Simulation summary

| crystal | space group | functional | volume [Å³/atom] |
|---|---|---|---|
| Au2BiScO4 | P-3m1 | DFT (r2SCAN) | 16.0 |
| rhombohedral Pd2Fe3 | R-3m, No. 166 | DFT (PBE) | 13.6 |